Computed values

| compound | case | theory | remark | result |
|---|---|---|---|---|
| Pca2_1 ZrO2 (011) slab in vacuum (4 cation layers) | c-axis polarization, 38 Å² cell, 3 H2O added to each surface, 1 H⁺ relocated from the positively poled to the negatively poled surface | PBEsol on r2SCAN+rVV10 geometries | not checked against measurements; rough, as the bare film leaves this phase | reaction energy per cell of the bare film taking up H2O (negative when exothermic) -6.279 eV |
| free-standing (001) slab of tetragonal (P42/nmc) HfO2 with 2 cation layers | (a, b, c) = (3.6, 3.6, 5.2) Å for indexing, 2:1 F-for-O exchange on both faces, 2 O replaced per face per 25 Å² cell | HSE06 on r2SCAN+rVV10 geometries | not checked against measurements; the film left that phase as it relaxed, and what it became depends on the search; the bare film was held to its symmetry | surface reaction energy for HF on the bare film, per O swapped for 2 F with H2O eliminated (negative if downhill) -2.067 eV |
| a free-standing (011) film of 8 cation layers cut from polar orthorhombic (Pca21) Hf0.5Zr0.5O2 | polar axis c, Hf and Zr in alternate planes, with 1 × (OH⁻ added on the positive face and H⁺ added on the negative face) per 37 Å² cell | PBEsol on r2SCAN+rVV10 geometries | not checked against measurements; rough, as the bare film leaves this phase | adsorption energy ΔE_ads of H2O on the bare slab, normalized per pair of surface charges added (negative if stabilizing) -0.872 eV |